Simulation summary

CdHg4SSe4 [Imm2], (010) surface, 4.3 Å film by DFT-r2SCAN => ionization potential 5.64 eV
MgC2, (110) film, about 14 Å thick by TASK => ionization potential 6.43 eV
AlGa₂Sb₃ (100) surface [Cmc2₁, no. 36], 13.0 Å film by DFT-HSE06 => ionization potential 5.08 eV
PbNiTh (110) surface [F-43m, no. 216], 9.3 Å film by DFT-r2SCAN => ionization potential 3.54 eV
HgZnSe2 [Cm], (010) surface, 8.3 Å film by DFT-r2SCAN => ionization potential 5.77 eV
MgH2OCl2 [Pnma], (001) surface, 5.6 Å film by DFT-HSE06 => ionization potential 6.78 eV
OsRuSrO₆ (11-20) surface [P312, no. 149], 5.3 Å film by DFT-r2SCAN => ionization potential 4.33 eV
HgPb₅Te₆ (010) surface [C2/m, no. 12], 13.5 Å film by DFT-PBEsol => ionization potential 4.56 eV
Bi₅SbS₃Te₆, atomically thin sheet by MS0 (remark: doubtful) => ionization potential 5.17 eV
Sn₂ZrS₂Se₄ [Cm, no. 8], atomically thin sheet, 1 layer by DFT (LDA) => ionization potential 6.14 eV
MgSiPAs (010) surface [Cc, no. 9], 8.3 Å film by DFT (LDA) => ionization potential 5.34 eV
hexagonal YH3O3 [P63/m], (10-10) surface, 10.8 Å film by DFT (LDA) (remark: doubtful: the cell isn't fully relaxed) => ionization potential 5.84 eV